Simulation summary

crystal, symmetry, case, functional, remark, net magnetic moment [μB per atom], experiment
NiV2F12, #2, "atomically thin sheet, N = 2 layers", r2SCAN+rVV10, -, 0.13, -
VPd2Zn, P4/mmm, "(110) surface, 7.7 Å film", LDA, doubtful: the result may owe much to the strain of another method's geometry, 0.18, -
fcc cobalt, -, -, AM05, -, 1.61, "saturation moment per atom 1.751 μB (fcc, extrapolated from measurements above the hcp-fcc transformation)"
K2AgVSe4(100) surface, #70, 7.3 Å thick film, LDA, -, 0.17, -
Ag2CrO2, #164, -, HSE06, -, 0.58, -
CrPS3Te, #12, "atomically thin sheet, 1L", HSE06, -, 0.50, -
CrTi2Te4, C2/m, "(110) surface, 7.2 Å film", TASK, -, 0.86, -
TiVCoAl(110) surface, #216, 6.3 Å thick film, r2SCAN, doubtful, 0.75, -
MnNiSn, #216, -, LDA, -, 1.15, -
MnIr5, #10, -, vdW-DF-C09, -, 0.31, -
FeTeO3F(001) surface, #14, 18.5 Å thick film, PBEsol, not the ground state, 0.81, -
InMnI3, C2/m, "(110) surface, 8.5 Å film", BEEF-vdW, not the ground state, 1.00, -
ScTiCo2, -, "(110) film, about 8 Å thick", PBEsol, -, 0.00, -
MnCoZn2, #139, -, r2SCAN, -, 1.26, -
CoFe(110) surface, #221, 4.0 Å thick film, LDA, -, 2.17, -
CrPS4, C2/m, "sheet, 2 layers", rev-vdW-DF2, -, 0.50, -